FePdSb6 (iron palladium antimonide) [Pn-3], (100) facet, slab: large
functional: the study of adsorption in HSE06+D4 (starting from r²SCAN+rVV10's structures)
E_ads of NH3 (HSE06+D4): -1.35 eV